DFT results

We ran PBEsol ΔSCF on r2SCAN+rVV10 geometries on a Si atom (bonded to 3 O and C) of intact adsorbed SiMe(OMe)3 on bare Cu(111) surface (surface coverage 1.14 nm⁻²) (remark: its lab check passed, but had no case like this; the hole is probably overscreened in this small cell) and found that its BE(Si 2p3/2) relative to the Fermi edge with single-line experimental calibration is 102.46 eV.

When AlF$_2$I* on Al-terminated NiAl(100) is calculated with rev-vdW-DF2 (remark: this method missed its lab check on binding energies), the adsorption Gibbs free energy ΔG$_{ads}$(T, p) at T = 200 °C and p = 10 Pa, harmonic approximation is -1.58 eV, the adsorption Gibbs free energy ΔG$_{ads}$(T, p) at T = 300 °C and p = 10 Pa, harmonic approximation is -1.32 eV and the adsorption Gibbs free energy ΔG$_{ads}$(T, p) at T = 400 °C and p = 10 Pa, harmonic approximation is -1.06 eV.

We ran rev-vdW-DF2 on SiH$_3$SiHSiH$_3$ on Ni/Si-terminated NiSi(111) with 7.8 preadsorbed Ni atoms/nm² (A = 1.16 nm²) (remark: an adsorbed state may be short-lived) and found that its q$_{ads}$ (Bader) is 0.09 e, its change in work function due to adsorption is 0.06 eV and its highest-frequency harmonic mode of the adsorbate is 2152 1/cm.

When the band of the symmetric Si-C stretch of CH3 bonded to Si (one mode per cell) at the reacting site before the step O-SiMe3* + AlMe3 → O-AlMe2* + SiMe4 (earlier: SiMe3(NMe2) binds at O-H and loses NMe2 as HNMe2) on hydroxylated α-Al2O3(0001), with 15.3 bridging OH per nm² (1.4 nm² cell) is calculated with PBEsol (remark: not checked against measurements), the I$_{IR}$ per cell (E ⊥ surface) is 4.9 km/mol.

When N on O's site in monoclinic ZrO2 [P21/c] (on the O site with 3 Zr neighbours at a mean 2.09 Å, net spin 1 μB at charge +2 and 0 μB at charge +1, in a metastable form at charge +2) is calculated with r²SCAN (remark: one charge is never the lowest (negative U); such values missed their lab check), the emission bandwidth at 0 K for electron capture by a center of charge +2 is 0.59 eV.

We ran r2SCAN with HSE06 band edges on the point defect $\mathrm{Au_{Mg}}$ in rutile magnesium fluoride (at the chemical-potential limit giving the lowest formation energy, Δμ(Au) = 0 eV, Δμ(Mg) = -8.31 eV (elemental references)) (remark: not checked against measurements) and found that its energy of formation for net charge +1 with the electron chemical potential at the VBM is -1.69 eV, its energy of formation for net charge 0 with the electron chemical potential at the VBM is 1.44 eV, its energy of formation for net charge -1 with the electron chemical potential at the VBM is 6.88 eV, its energy of formation for net charge -2 with the electron chemical potential at the VBM is 15.28 eV and its formation energy (E$_F$ = E$_g$/2) is 1.44 eV.

We ran TASK on an interstitial C defect in the near-interface region of a SiO$_2$/4H-SiC(11-20) stack (0.7 Å into the amorphous SiO2 from interface 2, bonded to 1 C + 1 O at charge +2, bonded to 1 C + 1 O + 1 Si at charge -2) (remark: one site in one model; one charge is only metastable; the same calculation in HSE06 missed its lab check) and found that its thermodynamic charge-state transition energy (0/-1) measured from the valence band top of 4H-SiC is 3.18 eV and its thermodynamic charge-state transition energy (-1/-2) measured from the valence band top of 4H-SiC is 3.92 eV.

When a Hf atom (bonded to 4 N, and to 2 O of the surface) of intact adsorbed Hf(NMe2)4 on clean monoclinic HfO$_2$(001) surface (surface coverage 0.95 nm⁻²) is calculated with r2SCAN+rVV10 (remark: the surface is metastable, as it has a lower form; partly dissociated, with a bond stretched by over 18%; includes a rearrangement of the slab), the smallest bond length d(Hf–N) is 2.06 angstrom, the maximum bond distance r$_{max}$(Hf–N) is 2.42 angstrom, the closest Hf–O contact distance to the surface is 2.17 angstrom, the longest adsorbate–surface Hf–O bond is 2.21 angstrom and the height along the surface normal, measured from the adsorbate-free slab's topmost heavy atom is 1.7 angstrom.

We ran HSE06-D3(BJ)//r2SCAN+rVV10 on the reaction SbH2* → SbH* + H* (decomposition of an adsorbed fragment; the group's H moves to a surface Ge atom that is two bonds from its site, and its Sb atom bonds to a surface Ge atom that is two bonds from its site) at the two atoms of one dimer (Ge-SbH2 and Ge-H) on otherwise clean Ge(001)-2×1 (2.56 nm² cell) (remark: not checked against measurements) and found that its energy change of the reaction is -0.21 eV and its ΔE$_r$ to the product at the lowest-energy site found is -0.66 eV.

When a lattice Mo atom given an initial recoil energy in molybdenum disulphide (MoS$_2$) (2H polytype (6 S neighbours), 150-atom box at 0 K on the r2SCAN+rVV10 lattice, knock-on velocity parallel to [0.69 0.31 -1 -0.51], 31° from head-on at a bonded neighbour, clearing the S atom 2.1 Å ahead by 1.2 Å, single 22.6 eV knock-on run) is calculated with RPBE on r2SCAN geometries (remark: not checked against measurements), the total formation energy of the relaxed residual defects is 8.43 eV.

We ran r2SCAN+rVV10 on the etch step (*N)2(*NH)SiF + HF(g) + HF(g) → (*N)2SiF2···*NH2 + HF(g) (HF adding across the Si-N back bond (to *NH), with a second HF as the proton's relay) on amorphous Si$_3$N$_4$ with 4.3 × 10¹⁴ F/cm² and 4.3 × 10¹⁴ NH/cm² (reacting Si with initial Si–F 1.59 Å and Si–N 1.69, 1.80 and 1.84 Å, 1.16 nm² supercell) (remark: one patch of a glass that a learned potential made; one site of one small amorphous model; the surface is metastable, as it has a lower form) and found that its vacuum-aligned HOMO level of the starting slab is -6.24 eV and its position of the slab's lowest empty level prior to reaction, with the vacuum level set to zero is -2.20 eV.

We ran HSE06 at r2SCAN's lattice on Sn on Ga's site next to interstitial N in wurtzite GaN [P63mc] (charge 0, C1 but nearly Cs symmetry, local vibrational mode: the highest of 4) and found that its harmonic frequency ω is 1035 1/cm.

When the metal atom (of those within 4 Å) whose 1s level changes most at an O vacancy (charge +2) in amorphous InGaZnO4 (cooled at 3 K/ps) is calculated with LAK on r2SCAN geometries (remark: such values missed their lab check, which had only other elements; a learned potential made the glass; some sites include a lasting rearrangement of the glass), the mean abs(C_Q) of ¹¹⁵In bonded to 6 O (3 sites) is 226 MHz.

We ran r²SCAN on an In atom (neighbours O at 2.11, 2.13, 2.15, 2.19, 2.20 and 2.20 Å; nearest metal In at 3.18 Å; 2.55 Å from the defect) at interstitial H (charge +1; as a hydroxyl; nearest metals In at 2.5 Å, In at 2.6 Å, In at 2.6 Å, In at 3.0 Å and In at 3.4 Å) in non-crystalline In$_2$O$_3$ (remark: not checked against measurements; a learned potential made the glass; without the cell's charged background, about 0.2 eV higher per unit of positive charge; with the core hole its sign may differ) and found that its In 1s binding energy shift in the initial-state approximation, relative to the In mean in the pristine film is 0.14 eV and its initial-state chemical shift of the In 1s XPS binding energy from the same atom's defect-free value is 0.45 eV.

When an ordered alloy with germanium at a site fraction x = 1/8 on the indium sublattice of indium phosphide (InP) [F-43m, cubic] (In$_7$GeP$_8$ (F-43m), uncharged cell, stretched in the [111] direction with all other strains free to relax) is calculated with r²SCAN, the lateral strain ε$_{lat}$ parallel to [1-10] at 15% axial extension is -2.7 %, the lateral strain ε$_{lat}$ parallel to [1-10] at 17.5% axial extension is -2.8 % and the lateral strain ε$_{lat}$ parallel to [1-10] at 20% axial extension is -2.8 %.

When the point defect $\mathrm{N_{i}}$ in 1T-hafnium disulfide (μ$_i$ = μ$_i$(pure element) for every species) is calculated with r2SCAN+rVV10 with HSE06 band edges (remark: a lower state may be missing; not checked against measurements), the formation energy (E$_F$ = E$_g$/2) is 1.22 eV and the most stable charge state with the Fermi level at midgap is -1 e.

When the point defect $\mathrm{Ge_{i}}$ in zirconium disilicide (ZrSi$_2$) [Cmcm, orthorhombic] is calculated with optB86b-vdW on r2SCAN geometries (remark: not checked against measurements; it pushes an atom of Si off its site), the dissolution energy of Ge, referenced to bulk Ge is 3.24 eV.

We ran rev-vdW-DF2 on solid Ru(C10H18N2P)(C5Me5) (C10H18N2P has SMILES CC(C)(C)c1n[n-]c(C(C)(C)C)p1) (molecular crystal, space group C2/c, 4 formula units per primitive cell) (remark: this method missed its lab check on differences between like compounds; this functional's sublimation energies depend on the pseudopotentials) and found that its static sublimation energy without vibrational contributions is 127.8 kJ/mol, its enthalpy of sublimation at 298 K, estimated as the static sublimation energy minus 2RT is 122.8 kJ/mol, its rigid-molecule static sublimation energy (in-crystal molecular geometry) is 131.0 kJ/mol and its ΔE$_{intra}$ (crystal conformation → relaxed gas-phase conformation) is -3.3 kJ/mol.

When wurtzite GaN co-doped with Mg (16.7% of cation sites) and Ta (8.33% of cation sites) (unstressed, one Ga$_{36}$Mg$_8$Ta$_4$N$_{48}$ SQS, uniform polarity inversion across the flat-layer hexagonal state) is calculated with r2SCAN+rVV10, the volume per cation at the transition state is 22.53 Å3, the c/a at the transition state is 1.341 and the calculated energy gap (at the transition state) is 1.6 eV.

When the band of the symmetric C-H stretch of CH3 bonded to N (3 modes per cell) at the reacting site after the step N-H* + Hf(NEtMe)4 → N-Hf(NEtMe)3* + HNEtMe on fully passivated Si(100)-2×1 with one NH$_2$ on each dimer atom along one side of the row and one H on each along the other (simulation cell of 1.2 nm²) is calculated with r2SCAN+rVV10 (remark: the product may have lower forms), the lowest harmonic normal-mode frequency within the band is 2922 1/cm, the upper end of the band's harmonic frequency range is 2932 1/cm, the ν̃_harm (E ⊥ surface) is 2924 1/cm and the harmonic wavenumber for an electric field parallel to the surface is 2929 1/cm.

We ran HSE06 + transition-state theory with a kT/h prefactor on a regular O atom near the interface of Al2O3 on cation-terminated In0.5Ga0.5As(001) (1.5 Å into the amorphous Al2O3 from interface 2, the lower cation-terminated (001) face of In0.5Ga0.5As against Al2O3, total charge +1, reaction: H in a bond of the channel → H on the interface's O) (remark: one path at one site in one model; the bonds that change differ from those named; the products have a lower arrangement; not checked against measurements) and found that its base-10 logarithm of the reverse rate constant (s⁻¹) including zero-point energy at 125 °C is -6.6 and its base-10 logarithm of the reverse rate constant (s⁻¹) including zero-point energy at 400 °C is 1.6.

We ran ωB97M-V/SMD//B3LYP-D4 with 12 explicit outer waters on aqueous [Ce(C6H6O7)(H2O)6]⁺ (capped square antiprismatic, doublet, ligand bound by 1 alcohol OH and 2 carboxyl O, protonated at carboxyl O and coordinated alcohol O; ligand, in any protonation state: citrate) and found that its net IAO charge on the outer-sphere waters is 0.37 e.

We ran TASK on V_O near the interface of amorphous Al$_2$O$_3$ deposited on monolayer MoS$_2$ (interface 1, depth 3.7 Å into a-Al$_2$O$_3$, 3 aluminum neighbors) (remark: one site in one model; shallow levels aren't counted; includes a wider rearrangement of the stack; the defect moves or rebonds away from this site; a lower structure may be missing) and found that its equilibrium defect charge for any Fermi-level position within the band gap of monolayer MoS$_2$ is 2 e.

We ran HISS on an H interstitial near where pseudomorphic In$_{0.5}$Ga$_{0.5}$P meets the (001) face of GaAs (interface 1, 7.1 Å into the GaAs, charge-dependent bonding: 1 As + 1 Ga (q = +1), 1 Ga (q = -1)) (remark: one site in one model; the same calculation in HSE06 missed its lab check) and found that its spacing of the (q/q−1) and (q+1/q) charge transition levels, U_eff = ε(q/q−1) − ε(q+1/q), at q = 0 is -0.80 eV.

We ran HSE06-D3(BJ)//r2SCAN+rVV10 with a ωB97M-V cluster correction on the reaction Al-O-H* + Sn(NMe2)4 → Al-O-Sn(NMe2)3* + HNMe2 (next cycle's ligand exchange; following O-H* + AlMe3 → O-AlMe2* + CH4 and then O-AlMe2* + H2O → O-AlMe(OH)* + CH4 and then O-AlMe(OH)* + H2O → O-Al(OH)2* + CH4; the grafted Al is bonded to one O and one OH of the surface) on α-cristobalite SiO$_2$(101) with a single-silanol density of 4.9 nm⁻² (simulation cell of area 1.63 nm²) (remark: not checked against measurements; includes a rearrangement of the surface; the starting surface has a lower form) and found that its E$_{ads}$ before reaction (negative = bound) is -1.66 eV.

When O on N's site next to a vacancy of B in BN [F-43m] (charge 0, spin 1, about C3v symmetry, nucleus: B with 4 N at 1.51 to 1.58 Å, 1.51 Å from the atom with the most spin, mean of 3 alike) is calculated with PBEsol on HSE06 geometries, the ¹¹B Fermi contact term A$_{iso}$ is -6.04 MHz, the ¹¹B anisotropic hyperfine constant b (A∥ = a + 2b) is 1.01 MHz, the nuclear quadrupole coupling constant of ¹¹B is -0.50 MHz and the ∫(ρ↑ − ρ↓) dV over the atom's Voronoi cell is -0.002 electrons.

When an O vacancy with added F near the interface of HfO2 on GaN(0001) (0.8 Å into the amorphous HfO2 from interface 1, the Ga face, (0001), of GaN against HfO2) is calculated with HSE06 (remark: one site in one model; includes a wider rearrangement of the stack; a lower structure may be missing; not checked against measurements), the reaction energy ΔE of passivation by atom exchange with F$_2$ molecules, for a Fermi level in the middle of the GaN band gap (ΔE < 0 if exothermic) is -5.26 eV and the passivation reaction energy (negative if exothermic) from HF, releasing 1/2 H$_2$, Fermi level at mid-gap of GaN is -2.35 eV.

When the point defect $\mathrm{Os_{Ga}}$ in zincblende gallium arsenide (charge 0, spin 1/2, about C3v symmetry, nucleus: Ga with 4 As at 2.45 Å, 7.96 Å from the atom with the most spin, mean of 3 alike) is calculated with PBEsol on HSE06 geometries (remark: sensitive to the k-mesh), the ∫(ρ↑ − ρ↓) dV over the atom's Voronoi cell is 0.007 electrons.

When a vacancy on O's site in β-Ga2O3 [C2/m] (threefold (two tetrahedral Ga neighbors) O site, charge +2) is calculated with HSE06 (partly with r2SCAN force constants) + T-matrix (remark: not checked against measurements; the defect's scattering is probably a little low; a charged defect's resonance can depend on the cell's size; a lower structure may have been missed; this charge state may not be the stable one), the lowest-lying phonon scattering resonance frequency, phase-shift derived, sharp or broad is 1.8 THz.

When V_Si near the interface of HfO$_2$ over SiO$_2$ on Si(001) (d = 1.7 Å into Si, interface 1, upper Si (001)/SiO$_2$, 4 Si neighbours bonded to the site, E$_F$ = VBM(Si), referenced to Si) is calculated with HISS (remark: one site in one model; a nearby site is lower; a lower state of another sort isn't counted; the defect moves or rebonds away from this site; includes a wider rearrangement of the stack; not checked against measurements), the E^f (q = +1) is 3.22 eV.

When a C atom (bonded to 3 H and N; one of 3 alike) of intact adsorbed NMe3 on bare Co(0001) surface (surface coverage 1.19 nm⁻²) is calculated with r2SCAN ΔSCF on r2SCAN+rVV10 geometries (remark: its lab check passed, but had no case like this), the BE(C 1s) relative to the Fermi edge with single-line experimental calibration is 285.59 eV.

When $\mathrm{Be_{C}}$-$\mathrm{Ge_{C}}$ in carbon (C) [Fd-3m, cubic] (charge 0, atom: Be with 6 C at 1.62 to 1.97 Å and 1 Ge at 1.98 Å, part of the defect) is calculated with HSE06 ΔSCF on r2SCAN geometries (remark: such values missed their lab check, which had only other elements; one k-point can split like atoms by about 0.3 eV), the Be 1s core-level shift with respect to Be_C in the -2 charge state is 6.46 eV.